Calculated properties

- PtGa₂SrO₆ (space group R-3, rhombohedral): MACE-MPA-0 (machine-learned potential) lowest ω_opt(Γ) (< 0 if imaginary) 93.39 cm⁻¹
- Be2F3I (space group Cm): HSE06+D3 mean bond length between the F site and its 2 nearest neighbours 1.559 Å
- Al₃Ga₂PAs₄ (space group Imm2, orthorhombic), in the unit cell of In₂Al₃PAs₄: r²SCAN computed energy gap 1.28 eV
- MgZn5S3Te3 (space group P3m1), +0.75% uniaxial strain along [11-20]: HSE06@PBE computed direct band gap 1.278 eV
- Nb₂O₅ (space group C2/m, monoclinic), under +1.12% shear between [100] and [010]: GGA-PBEsol reciprocal of the direction-averaged inverse hole effective mass 1.170 m_e, strain energy 0.240 meV per atom, shearing stress 0.397 GPa
- Ge₃Si₃N₈ (space group R3, rhombohedral), ε_[0001] = +3%, uniaxial: GGA-PBEsol (remark: doubtful) reciprocal of the direction-averaged inverse hole effective mass 1.315 m_e
- In2Al4N5Sb (space group P3m1): M06-SX computed energy gap 0.00 eV
- AlAu₃Pd₃Ni (space group C222, orthorhombic): GGA-PBEsol energy per atom referenced to the C2/c atomic arrangement -8.039 meV per atom